First-principles data

Compound; Symmetry; System; Method; Average O–Mo bond length over 3 bonds to the defect O [Å]; Total spin magnetic moment [μ_B]
molybdenite (MoS₂); P6₃/mmc; Cl(S)–O(S) complex, 2H stacking, experimental cell dimensions, defect charge +1, trigonal C3v configuration; r²SCAN; 2.050; 0